{"formula": "HfSSe", "sg": "P3m1", "case": "two-dimensional crystal, 3-layer slab", "xc": "HSE06@PBE", "remark": "doubtful", "ionization energy [eV]": 6.08}
{"formula": "B₂NP", "sg": "R3m", "xc": "PET-OMat-S (machine-learned potential)", "remark": "without LO-TO splitting", "top optical phonon [cm-1]": 984}
{"formula": "SmSI-type hafnium nitride chloride", "case": "two-dimensional crystal, number of layers: 1", "xc": "vdW-DF-C09", "ionization energy [eV]": 6.76}
{"formula": "PdNiSi₂(100) slab", "sg": "Pmn2₁", "case": "6.8 Å thick", "xc": "GGA-PBEsol", "mean distance to the nearest neighbour [Å]": 2.284, "distance between the film's outermost nuclei [Å]": 5.006, "shortest distance between two atoms [Å]": 2.212}
{"formula": "Th2FeReB8", "sg": "Amm2", "xc": "r2SCAN meta-GGA", "density [g/cm³]": 9.993, "mean distance to the nearest neighbour [Å]": 2.018, "lattice constant a [Å]": 3.706, "lattice constant b [Å]": 9.547, "lattice constant c [Å]": 7.446, "mean distance from Re to its 11 nearest neighbours [Å]": 2.409}
{"formula": "Fe5PtNi4", "sg": "Pmmm", "xc": "r2SCAN meta-GGA", "density of states within about 0.2 eV of the Fermi level [states/eV per atom]": 0.622, "spin polarisation near the Fermi level [%]": -54.04, "largest spin moment on one atom [μB]": 3.082}
{"formula": "ordered GeS₀.₂₅Se₀.₂₅Te₀.₅", "sg": "P2₁/m", "case": "two-dimensional crystal, number of layers: 1", "xc": "DFT-LDA", "cleavage energy [J/m2]": 0.52}
{"formula": "CdZn₂S₃", "sg": "R3", "case": "S-site Cl (site 4 of 4), sublattice concentration 1/12", "xc": "GGA-PBE", "computed widest gap near the Fermi level [eV]": 1.377, "computed gap between filled and empty levels [eV]": 0.000}
{"formula": "CaGaN", "sg": "P4/nmm", "case": "(100) surface, 7.1 Å film", "xc": "GGA-PBEsol", "surface energy [J/m2]": 1.21}
{"formula": "Sn2SiGeO8", "sg": "Pmmm", "xc": "DFT-LDA", "hole mass (harmonic mean over directions) [m_e]": 1.670}
{"formula": "ordered Ta₀.₅Nb₀.₅C", "sg": "P-6m2", "xc": "GGA-PBEsol", "lattice constant a [Å]": 3.681, "lattice constant c [Å]": 4.395}
{"formula": "LaNiBN", "sg": "P4/nmm", "case": "F substituting for N, 12.5% F", "xc": "GGA-PBE", "lattice constant a [Å]": 3.717, "lattice constant c [Å]": 7.674, "mean distance from the doped site to its nearest neighbour [Å]": 2.403, "change in volume per atom [%]": 1.156}